Simulation summary

Q: What does PBE give for Cd1 Cu3 Mg2 O6 [Cm]?
A: The density is 4.912 g/cc, the average nearest-neighbor distance ⟨d_NN⟩ is 1.990 Å, the lattice parameter along the a axis is 11.76 Å, the cell parameter along the b axis is 3.397 Å, the unit cell dimension c is 7.930 Å and the interaxial angle β in the conventional cell is 107.3 °.

Q: What does PET-MAD-S 1.6 (machine-learned potential) give for In1 Sc3 (1 1 1) [Pm-3m] (5.2 Å thick layer)?
A: The surface formation energy is 1.28 J/m².

Task: estimate the PBE result for O substituting for N in Fe4N [Pm-3m] (12.5% O).
Answer: DOS within ~0.4 eV of E_F 0.945 states/eV per atom, spin polarization around the Fermi energy -49.66 %, total magnetization of the cell 78.36 Bohr magnetons and maximum spin magnetic moment on a single atom 2.908 Bohr magnetons

Task: estimate the MACE-MPA-0 (machine-learned potential) result for Ge1 N8 Si2 Sn1 Zr2 [Pm].
Answer: average volume per atom 14.0 Å3/atom

Task: estimate the PBE result for β-Sn (1 0 0) [I4_1/amd] (14.8 Å thick layer).
Answer: average nearest-neighbor distance ⟨d_NN⟩ 3.049 Å, slab thickness d between the centres of the outermost atoms 12.06 Å and separation of the closest pair of atoms 3.046 Å

Q: What does HSE06@PBE give for wurtzite AlP (10-10) (16.6 Å thick layer)?
A: The electron affinity is 3.58 eV.

Task: estimate the r2SCAN result for a neutral In vacancy in wolframite InTaO4 [P2/c] (24-atom cell, from the pure elements) (remark: doubtful: it includes the strain energy of another functional's geometry).
Answer: formation energy E_f 10.28 eV

Task: estimate the rVV10 result for VCrP2Se8 [C2].
Answer: ΔE_f -0.24 eV per atom

Q: What does PBEsol give for a neutral Ge vacancy defect in α-quartz GeO2 [P3_221] (calculated in a cell of 27 atoms)?
A: The average outward breathing displacement of the defect's nearest neighbours is -0.207 Å and the largest displacement of a host atom is 0.622 Å.

Q: What does HSE06 give for a film with its surfaces parallel to the (0001) planes of Sb (~15 Å thick, outermost Sb replaced by As) (remark: doubtful: this k-mesh is coarse for a metal)?
A: The E_vac − E_F is 5.05 eV.

Task: estimate the PET-OMAD-S (machine-learned potential) result for Rh1 Ru1 [P4/mmm].
Answer: average volume per atom 13.4 Å3/atom

Q: What does MACE-MPA-0 (machine-learned potential) give for CaGa2As2 [R-3m]?
A: The ΔE_f is -0.65 eV per atom.

Task: estimate the PW91 result for B2 Co1 Fe1 (0 1 0) [Pmc2_1] (3.9 Å thick layer).
Answer: magnetic moment per atom 0.76 μB per atom

Task: estimate the PBE result for the (11-20) surface of CaMg2Bi2 [P-3m1] (9.6 Å film).
Answer: ionisation energy 4.12 eV

Q: What does PBE give for the (11-20) surface of Mg4SeTe3 [P3m1] (11.3 Å film)?
A: The surface formation energy is 0.28 J/m².

Q: What does PBEsol give for B2 Co1 Fe1 Ni2 [Fmm2]?
A: The DOS within ~0.4 eV of E_F is 0.929 states/eV per atom, the spin polarization around the Fermi energy is -30.39 %, the maximum spin magnetic moment on a single atom is 1.743 Bohr magnetons and the E_mix (ref. FeNiB and CoNiB, both Fmmm) is 9.053 meV atom⁻¹.